Simulation summary

r2SCAN+U predicts that FeCuTeO5F (Pna2_1, #33) has a largest altermagnetic band splitting of 0.11 eV, an avg. altermagnetic splitting ΔE_avg of 0.018 eV and an energy by which the lowest altermagnetic ordering is favored over its best non-AM competitor of 0.5 meV per magnetic atom.

r²SCAN predicts that WFeMnBa4SbO12 (P4_2mc, #105) has a largest altermagnetic band splitting of 0.54 eV, an avg. altermagnetic splitting ΔE_avg of 0.152 eV and an energy by which the lowest altermagnetic ordering is favored over its best non-AM competitor of 9.1 meV per magnetic atom.

r2SCAN+U predicts that Ni2O5S (I4_1/amd, #141) has a largest altermagnetic band splitting of 0.57 eV, an avg. altermagnetic splitting ΔE_avg of 0.122 eV and an energy by which the lowest altermagnetic ordering is favored over its best non-AM competitor of 0.6 meV per magnetic atom.

r2SCAN+U gives beta-Fe2O5P a largest altermagnetic band splitting of 0.56 eV, an avg. altermagnetic splitting ΔE_avg of 0.206 eV and an energy by which the lowest altermagnetic ordering is favored over its best non-AM competitor of 25.6 meV per magnetic atom.

r2SCAN+U predicts that CuO (P21/c) has a largest altermagnetic band splitting of 0.15 eV, an avg. altermagnetic splitting ΔE_avg of 0.026 eV and an energy by which the lowest altermagnetic ordering is favored over its best non-AM competitor of 5.2 meV per magnetic atom.

r2SCAN+U gives gallium vanadium fluoride (GaVF3) (Imma, #74) a largest altermagnetic band splitting of 0.05 eV, an avg. altermagnetic splitting ΔE_avg of 0.007 eV and an energy by which the lowest altermagnetic ordering is favored over its best non-AM competitor of 5.6 meV per magnetic atom.

r²SCAN gives barium cobalt oxide (BaCoO2) (I-42d, #122) a largest altermagnetic band splitting of 0.02 eV, an avg. altermagnetic splitting ΔE_avg of 0.003 eV and an energy by which the lowest altermagnetic ordering is favored over its best non-AM competitor of 6.5 meV per magnetic atom.

r2SCAN+U predicts that V3O4 (I41md) has a largest altermagnetic band splitting of 0.15 eV, an avg. altermagnetic splitting ΔE_avg of 0.033 eV and an energy by which the lowest altermagnetic ordering is favored over its best non-AM competitor of 3.0 meV per magnetic atom.